Calculated properties

With PBEsol on HSE06 geometries, we obtain for the (W(Hf)–Y(Hf)) defect complex in monoclinic hafnium oxide (charge 0, spin 1/2, about C1 symmetry, nucleus: O with 1 W at 1.96 Å, 1 Hf at 2.04 Å and 1 Y at 2.19 Å, 1.96 Å from the atom with the most spin) an isotropic ¹⁷O hyperfine coupling a of 2.08 MHz, an axial ¹⁷O hyperfine coupling b (A∥ = a + 2b) of -3.82 MHz, a quadrupole coupling eQVzz/h of ¹⁷O of -2.71 MHz and a net spin on the atom (in its Voronoi cell) of 0.030 electrons.

With DD-PBE0 on HSE06 geometries, we obtain for Y(Zr) in monoclinic zirconia (charge +1, spin 1, about C1 symmetry, nucleus: O with 2 Zr at 2.17 to 2.20 Å and 1 Y at 2.37 Å, with the most spin) (remark: a lower, rearranged state exists) an isotropic ¹⁷O hyperfine coupling a of -19.7 MHz, an axial ¹⁷O hyperfine coupling b (A∥ = a + 2b) of -59.5 MHz, a quadrupole coupling eQVzz/h of ¹⁷O of -14.2 MHz and a net spin on the atom (in its Voronoi cell) of 0.800 electrons.

Calculations on the (Ge(Al)–Y(Al)) defect complex in corundum (alumina) (charge 0, spin 1/2, about C3 symmetry, nucleus: O with 3 Al at 1.84 to 1.96 Å and 1 Ge at 1.98 Å, 1.98 Å from the atom with the most spin, mean of 3 alike) with hybrid DFT (HSE06) (remark: this charge is never the stable one) yield an isotropic ¹⁷O hyperfine coupling a of -129 MHz, an axial ¹⁷O hyperfine coupling b (A∥ = a + 2b) of -18.8 MHz, a quadrupole coupling eQVzz/h of ¹⁷O of 2.59 MHz, a field-gradient asymmetry η of 0.65, a net spin on the atom (in its Voronoi cell) of 0.113 electrons and a net s spin on the atom (in its PAW sphere) of 0.014 electrons.

With DD-PBE0 on HSE06 geometries, we obtain for the (Al(Zr)–W(Hf)) defect complex in ordered Hf₀.₅Zr₀.₅O₂ (Pc) (polar orthorhombic phase, Hf and Zr in alternate (001) planes, charge -1, spin 1, about C1 symmetry, nucleus: O with 1 W at 2.03 Å, 1 Hf at 2.12 Å and 1 Zr at 2.16 Å, 2.03 Å from the atom with the most spin) an isotropic ¹⁷O hyperfine coupling a of 2.06 MHz, an axial ¹⁷O hyperfine coupling b (A∥ = a + 2b) of 2.37 MHz, a quadrupole coupling eQVzz/h of ¹⁷O of 2.73 MHz and a net spin on the atom (in its Voronoi cell) of 0.078 electrons.

Calculations on Kᵢ in alpha-quartz silica (P3₂21) (charge 0, spin 1/2, about C1 symmetry, nucleus: O with 2 Si at 1.61 to 1.74 Å and 1 K at 2.40 Å, 1.74 Å from the atom with the most spin) with r²SCAN on HSE06 geometries (remark: this charge is never the stable one; in a test radical the isotropic part was over 25% off the all-electron value) yield an isotropic ¹⁷O hyperfine coupling a of -35.6 MHz and an axial ¹⁷O hyperfine coupling b (A∥ = a + 2b) of -2.52 MHz.

With r²SCAN on HSE06 geometries, we obtain for Co(Mg) in MgO (magnesium oxide) (Fm-3m) (charge 0, spin 3/2, about D2h symmetry, nucleus: O with 5 Mg at 2.08 to 2.10 Å and 1 Co at 2.13 Å, 2.13 Å from the atom with the most spin, mean of 4 alike) (remark: in a test radical the isotropic part was over 25% off the all-electron value) an isotropic ¹⁷O hyperfine coupling a of -13.5 MHz and an axial ¹⁷O hyperfine coupling b (A∥ = a + 2b) of -3.09 MHz.

With hybrid DFT (HSE06), we obtain for Mg on Ga's site next to Sn on Ga's site in β-Ga2O3 (C2/m) (charge +1, spin 1/2, on the Ga site with 6 O at a mean 2.00 Å and the Ga site with 6 O at a mean 2.00 Å, about C1 symmetry, nucleus: O with 3 Ga at 1.84 to 1.96 Å, 3.03 Å from the atom with the most spin) an isotropic ¹⁷O hyperfine coupling a of -4.17 MHz, an axial ¹⁷O hyperfine coupling b (A∥ = a + 2b) of -4.22 MHz, a quadrupole coupling eQVzz/h of ¹⁷O of 4.71 MHz, a field-gradient asymmetry η of 0.44, a net spin on the atom (in its Voronoi cell) of 0.022 electrons and a net s spin on the atom (in its PAW sphere) of 0.001 electrons.

With hybrid DFT (HSE06), we obtain for Al(Y) in cubic yttrium oxide (Ia-3) (charge +2, spin 1, on the Y site with 6 O at a mean 2.28 Å, about C2 symmetry, nucleus: O with 1 Al at 1.85 Å and 3 Y at 2.43 to 2.66 Å, 2.81 Å from the atom with the most spin, mean of 2 alike) an isotropic ¹⁷O hyperfine coupling a of -5.57 MHz, an axial ¹⁷O hyperfine coupling b (A∥ = a + 2b) of -4.66 MHz, a quadrupole coupling eQVzz/h of ¹⁷O of -2.09 MHz, a field-gradient asymmetry η of 0.30, a net spin on the atom (in its Voronoi cell) of 0.096 electrons and a net s spin on the atom (in its PAW sphere) of 0.002 electrons.